Computed values

At the vdW-DF2 level, atomic N adsorbed on H-covered Ru(0001) (1 ML H in fcc sites) (adsorbate loading of 0.99 per nm²) (remark: at best metastable, as a reacted form is lower in r2SCAN+rVV10; a bond of the surface opens) shows a length of the shortest adsorbate-to-surface N-Ru bond of 1.97 Å.